Simulation summary

r2SCAN meta-GGA gives Ca2Rh5GaGe2 (P4/mbm) an unscreened Drude ħω_p of 2.82 eV, a smallest eigenvalue of the unscreened plasma frequency tensor of 2.15 eV, a lowest-energy plasmon of 12.52 eV, an absorptance averaged over the solar spectrum in the opaque limit of 47 %, a T_lum (film thickness 10 nm) of 28 % and a width of the hyperbolic region of 0.00 eV. r2SCAN meta-GGA predicts that InRh₄Ti₃ (Pmma, #51) has an ε_1 at 633 nm of 9.8 and an imaginary part of the dielectric constant at a wavelength of 633 nm of 17. r2SCAN meta-GGA predicts that Ru4Ga3Al (Pmmm) has a K_0 of 226 GPa. r2SCAN meta-GGA predicts that TaSrCsO₄ (P2₁/m, #11) has an energy above the convex hull of 101 meV atom⁻¹, an atomization energy per atom of 5.99 eV per atom, a ρ of 4.91 g/cc and a ΔE_f with SOC of -2.872 eV per atom. r2SCAN meta-GGA predicts that RhMg₃ (P6₃cm, #185) has a mean atoms-in-molecules (AIM) basin volume for Mg of 7.4 Å^3 and a mean atoms-in-molecules (AIM) basin volume for Rh of 51.5 Å^3. r2SCAN+rVV10 predicts that La₆SiP₂S₃ (C2/m, #12) has a G of 45.1 GPa, an elastic modulus of 113 GPa, a Poisson coefficient of 0.26, a ρ of 5.23 g/cc, a bulk modulus of 77.4 GPa and a universal anisotropy index A^U of 1.1. r2SCAN shifted to the HSE06 gap gives V₂NdK₃O₈ (P2₁/m, #11) a refractive index along the b axis at 589 nm of 1.88, a principal refractive index at 589 nm (25° from a) of 1.89 and a 589 nm refractive index for polarization 24° off the c-axis of 1.90. r2SCAN meta-GGA predicts that Sn₂NbTi₅ (I4/mmm, #139) has a nearest-neighbour bond length d(Ti–Nb) of 2.88 angstrom, a nearest-neighbour bond length d(Ti–Sn) of 2.88 angstrom and a Ti–Ti nearest-neighbor distance of 2.88 angstrom. r2SCAN+rVV10 predicts that PdBa₆Se₅ (C2/m, #12) has a ratio of bulk to shear moduli (K/G) of 1.74, a longitudinal acoustic velocity of 3.66 km s⁻¹, a shear wave velocity of 2.08 km s⁻¹, an average acoustic velocity of 2.32 km s⁻¹, a θ_D of 210 K and a κ_L,min of 0.40 W/mK. r2SCAN+rVV10 gives C₂₈H₂₂N₈O₆ (P-1, #2) an atomic volume of 9.4 A^3/atom. r2SCAN meta-GGA gives Al₆Ga₁₂Zn (R-3, #148) an optical absorption per unit volume of a small spherical particle in water between 400 and 700 nm of 6.8 μm²/μm³ and an optical absorption per unit volume of a small spherical particle in water between 700 and 1350 nm of 1.3 μm²/μm³. r2SCAN+rVV10 predicts that C20H14CuO10 (P-1) has an O 2p PDOS per atom integrated over occupied states of 4.6 and an O 2p-band center vs. VBM (occupied states) of -4.54 eV. r2SCAN meta-GGA gives Mn2FePd5 (I4/mmm) a mean net atomic charge of Mn from Bader analysis of 0.89 e, a mean net atomic charge of Fe from Bader analysis of 0.58 e and a mean net atomic charge of Pd from Bader analysis of -0.47 e. r2SCAN meta-GGA predicts that Nb4RuIr3 (Pmmm) has an E_f of -0.48 eV per atom. r2SCAN meta-GGA predicts that Ir₄Rh₄Fe (I4/mmm, #139) has a Fe-3d N(E_F) per eV per Fe atom of 0.58, a Rh-4d N(E_F) per eV per Rh atom of 1.09 and an Ir-5d N(E_F) per eV per Ir atom of 1.05. r2SCAN+rVV10 gives BaZnOTe (P63mc) a K_0 of 51 GPa.